Simulation summary

* freestanding (001)-oriented brookite (Pbca) TiO2 film 6 cation layers thick, hkl in the 9.2 × 5.4 × 5.1 Å cell setting, O → 2 F substitution at a coverage of 1 per 50 Å² on each surface: one-shot HSE06 on r²SCAN+rVV10 orbitals and geometries (remark: not checked against measurements; these methods wrongly put other TiO2 phases below rutile) energy relative to the bulk rutile (P42/mnm) phase and free HF and H2O at 0 K 68.8 meV per cation, bulk energy of the corresponding polymorph with respect to rutile (P42/mnm) -42.7 meV per cation